{"formula": "4H-SiC", "sg": "P6₃mc", "case": "Pd(Si) defect, 4H polytype, charge -1, spin 3/2, on the hexagonal site of Si, about C3v symmetry, nucleus: C with 3 Si at 1.84 Å and 1 Pd at 2.08 Å, 2.08 Å from the atom with the most spin, mean of 3 alike", "xc": "PBEsol on HSE06 geometries", "isotropic ¹³C hyperfine coupling a [MHz]": 8.80, "axial ¹³C hyperfine coupling b (A∥ = a + 2b) [MHz]": 7.54, "net spin on the atom (in its Voronoi cell) [electrons]": 0.302}
{"formula": "aqueous-phase scission of the silicon–oxygen bond in Si(OSiH₃)₂F-OSiH₃ (a molecular model for SiO₂) by H₂SO₄", "case": "associative mechanism, 3 additional explicit waters, preformed etchant complex at 1 mol/L", "xc": "r2SCAN-D4/SMD//B3LYP-D4", "remark": "this method missed its lab check", "log10 of the Eyring rate per bond in s⁻¹ (25 °C, 1 mol/L of preassociated etchant)": -0.5}
{"formula": "2D SnSiSeTe sheet with the SnS prototype structure, Si and Te on the upper face and Sn and Se on the lower face", "case": "coherent switching, fixed cell", "xc": "HSE06 on r2SCAN+rVV10 geometries", "remark": "not checked against measurements; not at this method's own saddle", "switching barrier [meV per 4-atom cell]": 137.74}
{"formula": "non-crystalline SiO₂ carrying 4.1 OH per nm² of surface", "case": "C atom (in a molecule with no bond to the surface; bonded to H, 2 C and Ru; one of 5 alike) of intact adsorbed (2,4-dimethylpentadienyl)(ethylcyclopentadienyl)ruthenium, coverage = 0.69/nm2", "xc": "PBEsol ΔSCF on r2SCAN+rVV10 geometries", "remark": "not checked against measurements; one small patch, and a learned potential made the glass; the surface is metastable, as it has a lower form", "core-level C 1s binding-energy shift (relative to C bonded to H, 2 C and Ru in gaseous Ru(EtCp)(dmpd), a mean over 5 such atoms) [eV]": -0.03}
{"formula": "H₂SO₅-mediated oxidation of the SiGe model compound GeH(SiH₃)₂–H at the Ge–H bond in water", "case": "extra explicit H2O: 3, etchant: 1 M and preassociated, oxidation: single-step", "xc": "ωB97M-V/SMD//B3LYP-D4", "remark": "this method missed its lab check; the change with temperature is unreliable; B3LYP-D4 and ωB97M-V disagree, so the saddle may be misplaced; probably too high, as this functional overestimates saddles with a long O-O bond; ωB97M-V's barriers for Ge and SiGe are far above those from measured etch rates", "Gibbs energy barrier at 80 °C (largest rise from the reactants or any minimum reached first) [kJ/mol]": 139.0, "log10 of the Eyring rate per bond in s⁻¹ (80 °C, 1 mol/L of preassociated etchant)": -7.7, "Gibbs energy barrier at 130 °C (largest rise from the reactants or any minimum reached first) [kJ/mol]": 147.6, "log10 of the Eyring rate per bond in s⁻¹ (130 °C, 1 mol/L of preassociated etchant)": -6.2}
{"formula": "gas-phase reaction Ti(OMe)4 → Ti(OMe)3 + OMe", "xc": "a collision-limit estimate on CCSD(T)//PBE0-D3(BJ)", "remark": "not checked against measurements", "log10 of an upper bound on the high-pressure rate constant in s⁻¹ (200 °C)": -24.2, "log10 of an upper bound on the high-pressure rate constant in s⁻¹ (300 °C)": -16.5, "log10 of an upper bound on the high-pressure rate constant in s⁻¹ (400 °C)": -11.1}
{"formula": "reaction Ni(CH2CHCH2)(Cp)* → Ni(cyclo[CCHCHCHCH])(CH2CHCH2)* + H* on Si-terminated NiSi2(111) precovered with 2.6 N(CH3)2 per nm²", "case": "supercell area of 1.15 nm²", "xc": "rev-vdW-DF2", "C-H distance in the transition state (breaking bond) [Å]": 1.53, "magnitude of the transition state's imaginary frequency (rigid slab) [cm-1]": 1181, "net Bader charge on the adsorbate in the transition state [e]": -1.43, "zero-point correction to the forward barrier [eV]": -0.20}
{"formula": "WN", "sg": "Pm-3m", "case": "boron trapped by the tungsten vacancy, B coordination: 3 N, incl. E_f(V_W) vs. elemental W, B source: B₂H₆, H₂ released", "xc": "PBEsol on rescaled r2SCAN geometries", "remark": "not checked against measurements", "solution energy (without zero-point energy) [eV]": 3.41, "solution energy (with zero-point energy from r2SCAN) [eV]": 3.12}
{"formula": "C", "sg": "Fd-3m", "case": "Mg on C's site next to S on C's site, charge +1, spin 1/2, about C3v symmetry, nucleus: C with 4 C at 1.54 to 1.57 Å, 2.55 Å from the atom with the most spin, mean of 3 alike", "xc": "HSE06", "isotropic ¹³C hyperfine coupling a [MHz]": 11.0, "axial ¹³C hyperfine coupling b (A∥ = a + 2b) [MHz]": 0.68, "net spin on the atom (in its Voronoi cell) [electrons]": 0.007, "net s spin on the atom (in its PAW sphere) [electrons]": 0.002, "net p spin on the atom (in its PAW sphere) [electrons]": 0.003}
{"formula": "lithium- and hafnium-codoped wurtzite AlN, with 4.17% and 8.33% of cation sites occupied, respectively", "case": "zero stress, single Al₄₂Hf₄Li₂N₄₈ SQS, homogeneous polarization switching via the nonpolar h-BN-like phase", "xc": "r2SCAN+rVV10", "remark": "not checked against measurements", "switching barrier [meV per formula unit]": 160.3, "energy of the reversed state relative to the start, with the dopants left in place [meV per formula unit]": 0.2, "spontaneous polarization (half the charge switched along c) [μC/cm²]": 128.1}
{"formula": "Ge(100)-(2×1), with one F on each dimer atom", "case": "etch step F2(g) → F (on a further Ge and a further Ge) + F (on the site's own Ge), with the surface's Ge-Ge parted (the first reaction of F2 near the Ge-Ge back bond of (*Ge)GeF3; once the site has reacted with 2 F2), 1.28 nm² cell", "xc": "HSE06-D3(BJ)//r2SCAN+rVV10", "remark": "not checked against measurements", "adsorption energy before reaction (negative if bound) [eV]": 0.00, "reaction energy (from the separated reactants to the product) [eV]": -4.64}
{"formula": "the aqueous cleavage of the Si-Ge bond of SiH2(GeH3)-GeH3 (a cluster model of SiGe) by water", "case": "2 further explicit waters, in pure water, direct path with no adduct", "xc": "ωB97M-V/C-PCM//B3LYP-D4", "remark": "this method missed its lab check; rough, as its top isn't a saddle; ωB97M-V's barriers for Ge and SiGe are far above those from measured etch rates", "Gibbs energy barrier at 25 °C (largest rise from the reactants or any minimum reached first) [kJ/mol]": 146.1, "log10 of the Eyring rate per bond in s⁻¹ (25 °C, in pure water)": -12.8}
{"formula": "InGaZnO₄ quenched into the amorphous state at 3 K ps⁻¹", "case": "In atom (neighbours O at 2.04, 2.14, 2.28, 2.41 and 2.58 Å; H at 1.78 Å; nearest metal In at 3.14 Å; 1.78 Å from the defect) at an O vacancy with one H 3.6 Å away (charge -1; as H on metal; the missing O was bonded to 2 In and 1 Zn; the metals nearest to the vacant site are Zn at 1.4 Å, Ga at 1.5 Å, In at 2.4 Å, Zn at 2.9 Å and Zn at 3.5 Å)", "xc": "r2SCAN", "remark": "such values missed their lab check, which had only other elements; a learned potential made the glass; metals trap two of the electrons, and in HSE06 such forms are almost never as stable as charge +1", "quadrupole coupling C_Q of ¹¹⁵In [MHz]": -326, "field-gradient asymmetry η": 0.81}
{"formula": "a-GaZnO (Ga:Zn = 5:1)", "case": "O atom (neighbours Ga at 1.88 Å (which has 5 O), Ga at 1.93 Å (4 O), Ga at 1.94 Å (4 O); 2.35 Å from the defect) at interstitial H (charge -1; as H on metal; nearest metals Ga at 1.7 Å, Ga at 1.9 Å, Ga at 2.7 Å, Ga at 3.3 Å and Ga at 3.4 Å)", "xc": "HSE06 ΔSCF on r2SCAN geometries", "remark": "not checked against measurements; a learned potential made the glass; usually not the lowest form at this charge; without the cell's charged background, about 0.2 eV higher per unit of positive charge", "core-level O 1s binding-energy shift (relative to its element's mean in the defect-free film) [eV]": -0.39}
{"formula": "a-InGaZnO (In:Ga:Zn = 2:1:3)", "case": "Zn atom (bonded to 4 O; 3.19 Å from the defect) at interstitial H (charge -1; as a hydroxyl; nearest metals Ga at 2.3 Å, In at 2.7 Å, Zn at 2.7 Å, In at 2.9 Å and In at 3.0 Å)", "xc": "HSE06 on r2SCAN geometries", "remark": "such values missed their lab check; a learned potential made the glass; the structure isn't a minimum in HSE06; it may ionize in a larger cell; metals trap two of the electrons, and in HSE06 such forms are almost never as stable as charge +1", "quadrupole coupling C_Q of ⁶⁷Zn [MHz]": 23.3}
{"formula": "HI(ads) → H(ads) + I(ads) on Mo(110) at 8.9 nm⁻² Cl precoverage", "case": "supercell area of 1.12 nm²", "xc": "RPBE//rev-vdW-DF2", "remark": "the layer rearranges into a higher form than its reference, and a lower one may exist; the barrier may be too low, as DFT didn't follow the whole path; the reactant is unbound in this method, so this means little", "activation barrier from the adsorbed reactant [eV]": 1.02}
{"formula": "Mo₂C", "sg": "Pbcn", "case": "manganese diffusing interstitially, lattice constants a < c < b", "xc": "RPBE on r2SCAN geometries", "remark": "not checked against measurements; a lower path may be missing", "migration barrier (along [001]) [eV]": 0.92, "migration barrier (in all three dimensions) [eV]": 0.92, "solution energy at the highest saddle (against bulk Mn) [eV]": 4.74}
{"formula": "hydroxylated monoclinic HfO₂(-111) with terminal and bridging OH densities of 2.3 and 2.3 nm⁻² respectively", "case": "band of the rock of CH3 bonded to Si (the higher in wavenumber of 2 such; 3 modes per cell) at the reacting site after the step O-H* + SiMe3(NMe2) → O-SiMe3* + HNMe2, 1.3 nm² surface cell", "xc": "r2SCAN+rVV10", "remark": "such values missed their lab check in r2SCAN+rVV10; the product may have lower forms", "harmonic wavenumber of the band's lowest mode [cm-1]": 833, "harmonic wavenumber of the band's highest mode [cm-1]": 849}
{"formula": "beta-Si₃N₄", "case": "nearest-neighbor C(Si)–V(N) pair, N site with Si coordination number 3 and average bond distance 1.73 Å, supercell moment 1 μB for charge +2, 0 μB for charge +1", "xc": "HSE06 + one-dimensional multiphonon theory", "remark": "one charge is never the lowest (negative U); such values missed their lab check badly, and real capture can be far faster", "direct multiphonon capture cross-section at 300 K (hole capture at charge +1) [cm²]": 5.7e-23, "direct multiphonon capture cross-section at 450 K (hole capture at charge +1) [cm²]": 1.3e-21, "direct multiphonon capture coefficient at 300 K (hole capture at charge +1) [cm³/s]": 6.6e-16, "activation energy of the capture cross-section near 300 K (hole capture at charge +1) [eV]": 0.22}
{"formula": "clean α-Al₂O₃(0001)", "case": "ligand transfer O* + COF2 → O-COF* + F*, which hands F to a top Al atom (originally bonded to 3 O), 1.37 nm² supercell", "xc": "rev-vdW-DF2//r2SCAN+rVV10", "remark": "not checked against measurements; a barrierless path may exist; a higher saddle may lie on the way; the saddle covers only a later part of the step; the saddle covers only part of the step", "reverse barrier [eV]": 1.21}
{"formula": "a-InGaZnO (In:Ga:Zn = 2:3:1)", "case": "O atom (bonded to 4 In; 3.64 Å from the defect) at an O vacancy (charge 0; the missing O was bonded to 2 In, 1 Ga and 1 Zn; nearest metals Zn at 1.6 Å, Ga at 1.7 Å, In at 2.4 Å, In at 2.6 Å and In at 3.5 Å)", "xc": "r2SCAN", "remark": "not checked against measurements; a learned potential made the glass; with the core hole its sign may differ", "initial-state O 1s binding-energy shift (relative to its element's mean in the defect-free film) [eV]": 0.13, "initial-state O 1s binding-energy shift (relative to the same atom without the defect) [eV]": 0.07}
{"formula": "aqueous equilibrium [Ce(H2O)9]⁴⁺ + Br⁻ ⇌ [CeBr(H2O)8]³⁺ + H2O", "xc": "r2SCAN-D4/SMD//B3LYP-D4 with no outer waters", "remark": "the same calculation in ωB97M-V/SMD missed its lab check; the method's mean absolute error on like measurements is 10.1 log units", "log10 of the binding constant at 25 °C": 9.1}
{"formula": "RuH₂(PF₃)₄ on RuAl(100) with Al termination and an H precoverage of 13.6 per nm²", "case": "supercell area of 1.61 nm²", "xc": "RPBE//rev-vdW-DF2", "remark": "the same calculation in rev-vdW-DF2 missed its lab check on clean surfaces; an adsorbed state may be short-lived; it may split as it lands", "adsorption energy (negative if bound) [eV]": 0.01}
{"formula": "a-GaZnO (Ga:Zn = 1:1)", "case": "no defects introduced", "xc": "r2SCAN with semicore states", "remark": "such values missed their lab check; a learned potential made the glass", "mean size of the quadrupole coupling C_Q of ¹⁷O (mean over 8 quenched samples) [MHz]": 4.23, "mean size of the quadrupole coupling C_Q of ¹⁷O (lowest of 8 quenched samples) [MHz]": 4.08, "mean size of the quadrupole coupling C_Q of ¹⁷O (highest of 8 quenched samples) [MHz]": 4.36, "scatter (1σ) of the mean size of the quadrupole coupling C_Q of ¹⁷O (over 8 quenched samples) [MHz]": 0.09, "mean size of the quadrupole coupling C_Q of ⁶⁷Zn (mean over 8 quenched samples) [MHz]": 22.6, "mean size of the quadrupole coupling C_Q of ⁶⁷Zn (lowest of 8 quenched samples) [MHz]": 20.7}